Formula	Symmetry	Method	Result
K$_{2}$ZrTeS$_{2}$	Cmcm	r²SCAN+rVV10 shifted to the HSE06 gap	static index of refraction (electronic only) 2.31; electronic part of the relative permittivity (ε$_{el}$) 5.36; index of refraction n for 589 nm light 2.58; Δn (long-wavelength limit) 0.227; birefringence at 589 nm 0.333; threshold energy for direct absorption of 1 per micrometer 2.36 eV
K$_{2}$Hg(BrO$_{3}$)$_{2}$(NO$_{3}$)$_{2}$	Pnnm	r2SCAN	electronic band gap at the r2SCAN level without SOC 2.87 eV
CaY2ScS4	P2/m	r2SCAN	orbital-resolved DOS at E$_{F}$ for Ca 3d (eV⁻¹ per Ca atom) 0.24; orbital-resolved DOS at E$_{F}$ for Y 4d (eV⁻¹ per Y atom) 0.75; orbital-resolved DOS at E$_{F}$ for Sc 3d (eV⁻¹ per Sc atom) 1.08; orbital-resolved DOS at E$_{F}$ for S 3p (eV⁻¹ per S atom) 0.063
Zn$_{2}$In$_{2}$F$_{7}$	C2/m	r2SCAN	second-order elastic constant C$_{44}$ 11.2 GPa; second-order elastic constant C$_{55}$ 29.2 GPa; second-order elastic constant C$_{66}$ 28.9 GPa; second-order elastic constant C$_{15}$ -7.6 GPa; second-order elastic constant C$_{25}$ 0.5 GPa; second-order elastic constant C$_{35}$ -8.2 GPa